{"compound": "trigonal SrLaAg₂Ge₂", "space_group": "P-3m1", "method": "PET-OMAD-S (machine-learned potential)", "remark": "doubtful: it relaxed to a cell whose proportions differ from the given one's by over 8%", "C44 [GPa]": 27.91, "Hill-averaged Poisson ratio": 0.260, "polycrystalline longitudinal elastic wave velocity vl [km/s]": 3.853, "vt (polycrystal) [km/s]": 2.195, "Debye temperature from elastic wave velocities [K]": 252.9}